DFT results

Q: What does DFT-PBEsol give for Ta6W5Nb (Immm) (remark: without LO-TO splitting)?
A: The highest Γ-point phonon frequency is 222 cm⁻¹.

Q: What does PET-OMat-S (machine-learned potential) give for MoTe2F (R-3m, no. 166) (remark: without LO-TO splitting)?
A: The highest Γ-point phonon frequency is 209 cm⁻¹.

Q: What does optB88-vdW give for CdZnTe2 (R3m) (remark: without LO-TO splitting)?
A: The highest Γ-point phonon frequency is 174 cm⁻¹.

Task: estimate the PET-OMat-S (machine-learned potential) result for Mo4Co4SiGe3 (P-43m, no. 215) (remark: without LO-TO splitting).
Answer: highest Γ-point phonon frequency 332 cm⁻¹

Q: What does PET-OMat-S (machine-learned potential) give for Co6Ag2FeNi (Amm2, no. 38) (remark: without LO-TO splitting)?
A: The highest Γ-point phonon frequency is 264 cm⁻¹.

Task: estimate the PET-OMat-S (machine-learned potential) result for TaMo3Ir2Co2 (Fmm2) (remark: without LO-TO splitting).
Answer: highest Γ-point phonon frequency 241 cm⁻¹

Q: What does PET-OMat-S (machine-learned potential) give for Ti2CoAl3 (P63/mmc) (remark: without LO-TO splitting)?
A: The highest Γ-point phonon frequency is 517 cm⁻¹.

Q: What does DFT-PBEsol give for Sc4TaCd5 (P4/mmm, no. 123) (remark: without LO-TO splitting)?
A: The highest Γ-point phonon frequency is 202 cm⁻¹.